Compound, Space group, System, Method, Remark, Result, lab value
ScBr3, "R-3, rhombohedral", "sheet, 1-layer slab", HSE06+D3, -, calculated direct band gap 4.532 eV, "bulk ScBr3 (R-3): optical gap = 3.5 eV (p to d band edge, approximate, optical absorption)"
(110) Cs2KIrF6 surface, "Fm-3m, cubic", 12.8 Å slab, hybrid DFT (HSE06), -, surface formation energy 0.34 J m⁻², -
(100) LaPtPdGa2 surface, "P4/nmm, tetragonal", 4.3 Å slab, HSE12s, -, calculated E_gap 0.00 eV, -
Bi5SbTe8S, "Cm, monoclinic", -, rev-vdW-DF2, -, electron effective mass 0.13 m₀, -
Ni2AuGa, P4/mmm, -, DFT (r2SCAN), -, cell parameter a 3.804 Å; lattice constant c 3.572 Å, -
Ba4SeTe3, "Cmmm, orthorhombic", "H_i^{0}, 32-atom supercell, elemental reference states", r2SCAN+D3(BJ), doubtful, ΔE_f 1.72 eV, -
(110) Ta2SnO6 surface, "C2/m, monoclinic", 14.1 Å slab, HISS+SOC, -, IP 6.36 eV, -
Zr3AlC2 MAX phase, -, "In_Al, 1 of 6 replaced", GAM, -, electronic density of states near the Fermi level (within about 0.4 eV) 0.297 states/eV per atom, -